compound  symmetry  system  method  remark  result  experimental value
(111)-oriented AuCu3-type Sn3Y surface  Pm-3m, No. 221  8.0 Å film  r²SCAN  -  mean nearest-neighbour distance 3.173 angstrom; slab thickness d between the centres of the outermost atoms 5.653 angstrom; minimum atomic pair distance r_min 3.134 angstrom  -
rhombohedral AlInSe3  R32, No. 155  -  GGA-PBE  -  ρ_calc 5.276 g/cm³; mean nearest-neighbour distance 2.623 angstrom; unit-cell parameter a 6.756 angstrom; lattice parameter c 18.09 angstrom; average distance between In and its 6 nearest neighbours 2.784 angstrom  -
Ti2CN  R-3m  (10-10) surface, 5.2 Å film  GGA-PBE  -  surface formation energy 3.49 J m⁻²  -
tetragonal AlAuGa  I-4m2, No. 119  under +4.5% of biaxial strain in the (001) plane  SCAN  -  density of states within about 0.4 eV of the Fermi energy 0.276 states/eV per atom  -
tetragonal Bi2NbO8V  I-4m2, No. 119  -  PET-OMat-S (machine-learned potential)  -  θ_D from the mean sound velocity 311.8 K  -
tetragonal Cl5Cs3K2  P4/mmm, No. 123  -  BLYP  doubtful: it includes the strain energy of another functional's geometry  ΔE_f -2.15 eV per atom  -
trigonal Al3CoNi2  P-3m1, No. 164  neutral V_Ni, 36-atom cell, from the pure elements  GGA-PBEsol  -  formation energy E_f 1.06 eV  -
(11-20)-oriented trigonal CdO4Zn3 surface  P3m1, No. 156  6.6 Å film  r²SCAN  -  EA 4.63 eV  -
K3TaNbSbO9  Amm2  -  GGA-PBEsol  -  ρ_calc 5.758 g/cm³; mean nearest-neighbour distance 2.149 angstrom; unit-cell parameter a 3.990 angstrom; unit cell dimension b 5.627 angstrom; lattice parameter c 16.88 angstrom; average distance between Nb and its 6 nearest neighbours 1.989 angstrom  -
(010)-oriented monoclinic Al6AuLa2Pt surface  Cm, No. 8  8.7 Å film  MACE-MPA-0 (machine-learned potential)  -  surface formation energy 1.16 J m⁻²  -
monoclinic In2SSe  Cm, No. 8  -  r2SCAN+D4  -  calculated band gap E_g 1.02 eV  -
(010)-oriented monoclinic AlGaInP3 surface  Cm, No. 8  3.9 Å film  GGA-PBEsol  -  surface formation energy 0.68 J m⁻²  -
6H-silicon carbide  -  neutral Si_i, 48-atom cell, C-rich  LDA  doubtful: it includes the strain energy of another functional's geometry  formation energy E_f 8.97 eV  -
(001)-oriented orthorhombic zinc monoantimonide surface  Pbca, No. 61  4.0 Å film  HSE06@PBE  -  EA 3.54 eV  -
monoclinic Bi2SSb2Se3Te2  Pm, No. 6  -  PBEsol+D3(BJ)  doubtful: the gap is so narrow that the bands may be inverted  effective mass of electrons 0.13 m0  -
rhombohedral AlGa3O6  R3, No. 146  neutral V_Al, 40-atom cell, from the pure elements  SevenNet-l3i5 (machine-learned potential)  -  formation energy E_f 11.84 eV  -
AgP2BiSe6  R-3  sheet, 4 layers  PBE+D3(BJ)  -  EA 4.14 eV  -
PSnSr  -  film, in (001) orientation,, about 9 Å thick (on the ordered crystal's own axes), with In for the outermost Sn  GGA-PBEsol  -  EA 4.56 eV  -
orthorhombic AgAu2CuLi4O4  Fmm2, No. 42  -  SevenNet-0 (machine-learned potential)  -  ΔE_f -1.06 eV per atom  -
hexagonal CaCdMgS3  P-62m, No. 189  -  GGA-PBE  -  reciprocal of the direction-averaged inverse hole effective mass 0.698 m0  -
tetragonal InPd2Sb  P4/mmm, No. 123  -  PW91  -  density of states within about 0.4 eV of the Fermi energy 0.390 states/eV per atom  -
orthorhombic GeO4Ru  Cmmm, No. 65  -  GGA-PBE  doubtful: it includes the strain energy of another functional's geometry  ΔE_f -1.14 eV per atom  -
SiO2  -  (0001) film, about 7 Å thick  r²SCAN  -  EA 4.68 eV  -
cubic Mg3P2 (magnesium phosphide)  Pn-3m, No. 224  (111) surface, 7.0 Å film  r²SCAN  -  calculated band gap E_g 1.82 eV  bulk Mg3P2 (Ia-3): band gap = 1.6 eV (approximate value)